Simulation summary

Q: What does mBEEF give for the (001) facet of barium phosphide (Ba5P4) (Cmce) (12.5 Å film)?
A: The calculated smallest direct gap is 1.133 eV.

Q: What does HSE06 hybrid DFT give for a slab model of the (110) surface of MnNi3Ga intermetallic (about 8 Å thick (on the ordered crystal's own axes), with Au for the outermost Ni) (remark: doubtful)?
A: The work function is 4.41 eV.